DFT results

KLiBeS2 (I-4m2) | r2SCAN meta-GGA | shortest Be–S bond length 2.24 Å | shortest Li–S bond length 2.24 Å | shortest K–S bond length 3.33 Å
Zr2BCl2 (R-3m, No. 166) | r2SCAN+rVV10 | Zr-site Vzz 0.62 ×10²¹ V/m² | Zr quadrupolar asymmetry parameter ηQ 0.00 | magnitude of e²qQ/h at the Zr site 2.63 MHz | frequency of the uppermost Zr NQR line 0.788 MHz | B-site Vzz 0.04 ×10²¹ V/m² | B quadrupolar asymmetry parameter ηQ 0.00
Yb2O2(CO3) (Cmcm, No. 63) | r2SCAN meta-GGA | atomic volume 11.6 A^3/atom
YPd6Al (P4/mmm) | r2SCAN meta-GGA | g(EF) 0.60 per eV per atom